First-principles data

Q: What does a fit to the RPA's screening (on r2SCAN's bands) give for MgC2 [P42/mnm]?
A: The screening parameter is 1.33 Å⁻¹.

Task: estimate the a fit to the RPA's screening (on r2SCAN's bands) result for YBi3(AsO4)4 [P-4].
Answer: screening parameter 1.39 Å⁻¹

Task: estimate the a fit to the RPA's screening (on r2SCAN's bands) result for MgRuS2 [P-3m1].
Answer: screening parameter 1.36 Å⁻¹

Q: What does a fit to the RPA's screening (on r2SCAN's bands) give for Ac2MgHfTe6 [P21/c]?
A: The screening parameter is 1.21 Å⁻¹.